Relaxed structures from a DFT study of the reaction N-AlCl2* + NH3 + NH3 → N-AlCl(NH2)* + NH3·HCl (co-reactant's ligand exchange; following N-H* + AlCl3 → N-AlCl2* + HCl; the grafted Al is bonded to one N and two NH2 of the surface) on AlN(10-10), with one NH2 on each top Al and one H on each top N

They can include metastable forms, forms that only their symmetry keeps from distorting, and reference structures, such as a clean host or a free molecule. Many lattices were held, and may come from another functional. Learned potentials proposed many of the starting structures, and made any amorphous part.

A slab (49 Al, 1 Cl, 37 H and 61 N atoms), relaxed in r2SCAN+rVV10 with the first 72 atoms held:
148
Lattice="10.556 0 0 -4.6852 8.7729 0 0 0 30" pbc="T T F"
H 1.182 0.505 6
H 3.919 1.971 6
H 6.657 3.428 6
H -1.161 4.895 6
H 1.577 6.352 6
H 4.315 7.818 6
H 2.739 0.37 6.476
H 5.476 1.83 6.475
H 8.215 3.294 6.476
H 0.396 4.754 6.475
H 3.135 6.218 6.476
H 5.872 7.679 6.476
N 1.778 0.233 6.77
N 4.515 1.695 6.77
N 7.253 3.156 6.771
N -0.566 4.62 6.77
N 2.173 6.081 6.771
N 4.91 7.544 6.77
H 8.093 1.277 7.665
H 0.274 2.738 7.665
H 3.012 4.201 7.665
H 5.75 5.662 7.665
H -2.068 7.125 7.665
H 0.67 8.586 7.665
Al 1.391 0.721 8.49
Al 4.128 2.183 8.49
Al 6.866 3.645 8.49
Al -0.952 5.107 8.49
Al 1.786 6.569 8.49
Al 4.524 8.031 8.49
N 8.298 0.921 8.607
N 0.48 2.384 8.607
N 3.218 3.846 8.607
N 5.956 5.308 8.607
N -1.863 6.77 8.607
N 0.875 8.232 8.607
N 3.023 0.95 9.423
N 5.761 2.412 9.423
N -2.057 3.875 9.423
N 0.681 5.337 9.423
N 3.418 6.799 9.423
N -4.4 8.261 9.423
Al 6.633 0.752 9.457
Al 9.371 2.214 9.457
Al 1.553 3.676 9.457
Al 4.29 5.138 9.457
Al 7.028 6.6 9.457
Al -0.79 8.062 9.457
Al 0.003 0.001 11.213
N 6.924 0.212 11.232
Al 2.741 1.463 11.213
N -0.894 1.674 11.232
Al 5.479 2.925 11.213
N 1.843 3.136 11.232
Al -2.339 4.387 11.213
N 4.581 4.598 11.232
Al 0.398 5.849 11.213
N -3.237 6.06 11.232
Al 3.136 7.311 11.213
N -0.499 7.522 11.232
Al 5.278 0.001 12.131
N 1.648 0.213 12.116
Al 8.016 1.463 12.131
N 4.386 1.676 12.116
Al 0.198 2.925 12.131
N 7.124 3.138 12.116
Al 2.936 4.387 12.131
N -0.694 4.6 12.116
Al 5.673 5.849 12.131
N 2.043 6.062 12.116
Al -2.145 7.311 12.131
N 4.781 7.524 12.116
Al 1.372 0.734 13.905
N 8.296 0.942 13.917
Al 4.109 2.192 13.908
N 0.477 2.407 13.915
Al 6.842 3.657 13.903
N 3.215 3.865 13.919
Al -0.971 5.116 13.907
N 5.95 5.331 13.916
Al 1.766 6.58 13.901
N -1.867 6.789 13.919
Al 4.505 8.042 13.908
N 0.87 8.254 13.918
Al 6.649 0.737 14.809
N 3.016 0.941 14.804
Al -1.168 2.196 14.815
N 5.756 2.408 14.807
Al 1.57 3.65 14.817
N 8.486 3.865 14.796
Al 4.309 5.114 14.817
N 0.682 5.33 14.802
Al 7.039 6.58 14.819
N 3.409 6.787 14.804
Al -0.779 8.04 14.813
N -4.402 8.257 14.802
Al 0.006 0.035 16.579
N 6.924 0.211 16.599
Al 2.753 1.485 16.592
N -0.881 1.683 16.599
Al 5.446 2.927 16.596
N 1.842 3.13 16.605
Al 8.188 4.406 16.569
N 4.592 4.602 16.606
Al 0.392 5.857 16.578
N 7.301 6.058 16.607
Al 3.121 7.327 16.576
N -0.491 7.514 16.607
Al 5.26 0.034 17.444
N 1.674 0.184 17.432
N 7.131 3.108 17.43
N -0.701 4.585 17.383
N 4.782 7.533 17.397
Al 8.047 1.433 17.526
N 4.379 1.687 17.471
Al 0.198 2.939 17.534
Al 2.974 4.319 17.522
Al 5.657 5.863 17.537
N 2.069 6.014 17.458
Al -2.132 7.269 17.532
H -0.909 4.981 18.317
H 4.547 7.871 18.343
H 1.605 0.473 18.42
H 6.987 3.365 18.413
H 1.902 6.337 18.416
N 8.366 0.865 19.24
N -1.88 6.577 19.206
N 0.434 2.748 19.321
N 3.306 3.663 19.258
N 5.704 5.624 19.331
N 0.64 8.711 19.304
Al 4.209 1.829 19.395
H 9.321 1.07 19.526
H -2.733 6.16 19.578
H 6.254 0.026 19.712
H 2.388 3.58 19.709
H 0.977 2.006 19.755
H 3.859 4.353 19.768
H 0.191 7.951 19.799
H 5.943 4.811 19.884
H 7.787 1.263 19.975
H -0.293 3.052 19.956
H 5.57 6.412 19.952
H -1.382 6.977 19.987
N 2.776 1.066 20.273
H 2.821 0.106 20.586
Cl 5.871 2.637 20.665
H 2.445 1.604 21.068

A slab (49 Al, 1 Cl, 37 H and 61 N atoms), relaxed in r2SCAN+rVV10 with the first 72 atoms held:
148
Lattice="10.556 0 0 -4.6852 8.7729 0 0 0 30" pbc="T T F"
H 1.182 0.505 6
H 3.919 1.971 6
H 6.657 3.428 6
H -1.161 4.895 6
H 1.577 6.352 6
H 4.315 7.818 6
H 2.739 0.37 6.476
H 5.476 1.83 6.475
H 8.215 3.294 6.476
H 0.396 4.754 6.475
H 3.135 6.218 6.476
H 5.872 7.679 6.476
N 1.778 0.233 6.77
N 4.515 1.695 6.77
N 7.253 3.156 6.771
N -0.566 4.62 6.77
N 2.173 6.081 6.771
N 4.91 7.544 6.77
H 8.093 1.277 7.665
H 0.274 2.738 7.665
H 3.012 4.201 7.665
H 5.75 5.662 7.665
H -2.068 7.125 7.665
H 0.67 8.586 7.665
Al 1.391 0.721 8.49
Al 4.128 2.183 8.49
Al 6.866 3.645 8.49
Al -0.952 5.107 8.49
Al 1.786 6.569 8.49
Al 4.524 8.031 8.49
N 8.298 0.921 8.607
N 0.48 2.384 8.607
N 3.218 3.846 8.607
N 5.956 5.308 8.607
N -1.863 6.77 8.607
N 0.875 8.232 8.607
N 3.023 0.95 9.423
N 5.761 2.412 9.423
N -2.057 3.875 9.423
N 0.681 5.337 9.423
N 3.418 6.799 9.423
N -4.4 8.261 9.423
Al 6.633 0.752 9.457
Al 9.371 2.214 9.457
Al 1.553 3.676 9.457
Al 4.29 5.138 9.457
Al 7.028 6.6 9.457
Al -0.79 8.062 9.457
Al 0.003 0.001 11.213
N 6.924 0.212 11.232
Al 2.741 1.463 11.213
N -0.894 1.674 11.232
Al 5.479 2.925 11.213
N 1.843 3.136 11.232
Al -2.339 4.387 11.213
N 4.581 4.598 11.232
Al 0.398 5.849 11.213
N -3.237 6.06 11.232
Al 3.136 7.311 11.213
N -0.499 7.522 11.232
Al 5.278 0.001 12.131
N 1.648 0.213 12.116
Al 8.016 1.463 12.131
N 4.386 1.676 12.116
Al 0.198 2.925 12.131
N 7.124 3.138 12.116
Al 2.936 4.387 12.131
N -0.694 4.6 12.116
Al 5.673 5.849 12.131
N 2.043 6.062 12.116
Al -2.145 7.311 12.131
N 4.781 7.524 12.116
Al 1.371 0.734 13.906
N 8.297 0.943 13.917
Al 4.108 2.192 13.908
N 0.477 2.407 13.915
Al 6.843 3.657 13.904
N 3.214 3.866 13.919
Al -0.971 5.117 13.908
N 5.95 5.331 13.916
Al 1.766 6.58 13.904
N -1.867 6.79 13.918
Al 4.504 8.042 13.908
N 0.871 8.254 13.916
Al 6.649 0.735 14.809
N 3.014 0.943 14.808
Al -1.167 2.196 14.814
N 5.755 2.407 14.803
Al 1.569 3.65 14.819
N 8.487 3.866 14.801
Al 4.308 5.115 14.818
N 0.681 5.33 14.805
Al 7.041 6.579 14.815
N 3.41 6.788 14.808
Al -0.778 8.044 14.811
N -4.404 8.255 14.804
Al 0.002 0.033 16.579
N 6.927 0.207 16.595
Al 2.756 1.488 16.6
N -0.878 1.684 16.599
Al 5.443 2.927 16.59
N 1.838 3.129 16.606
Al 8.184 4.405 16.576
N 4.588 4.603 16.607
Al 0.391 5.866 16.579
N 7.305 6.059 16.601
Al 3.122 7.325 16.584
N -0.49 7.524 16.599
N 1.67 0.186 17.433
N 7.125 3.106 17.424
N -0.706 4.596 17.394
N 4.786 7.529 17.418
Al 5.263 0.036 17.452
Al 8.045 1.437 17.515
N 4.38 1.688 17.475
Al 0.198 2.942 17.539
Al 2.968 4.317 17.526
Al 5.667 5.852 17.536
N 2.066 6.014 17.463
Al -2.129 7.268 17.528
H -0.85 4.985 18.339
H 1.548 0.454 18.417
H 6.951 3.314 18.417
H 1.888 6.332 18.421
H 4.561 7.847 18.369
N -1.811 6.668 19.228
N 8.32 0.924 19.255
N 0.406 2.781 19.327
N 3.346 3.676 19.255
N 5.714 5.534 19.326
N 0.701 8.745 19.308
Al 4.363 1.894 19.408
H 9.281 1.086 19.549
H -2.519 6.012 19.547
H 3.928 4.393 19.703
H 1.659 8.756 19.66
H 2.468 3.602 19.773
H 6.103 4.701 19.755
H 0.202 8.015 19.807
H 7.768 1.472 19.911
H 0.946 2.114 19.864
H -0.289 3.191 19.938
H 5.863 6.314 19.955
H -1.748 7.365 19.963
N 5.742 2.613 20.408
Cl 2.753 0.924 20.626
H 6.196 1.936 21.014
H 5.461 3.366 21.029
